DFT results

## NbBr2 adsorbed on Si-terminated NbSi2(10-12)
rev-vdW-DF2 results
remark: the surface itself rearranges
smallest bond length between Nb of the adsorbate and Si of the surface: 2.50 angstrom
nearest-neighbour distance from adsorbate Nb to surface Nb: 2.81 angstrom
smallest bond length between Br of the adsorbate and Nb of the surface: 2.77 angstrom
r_max(Nb–Br), adsorbate-internal bonds: 2.68 angstrom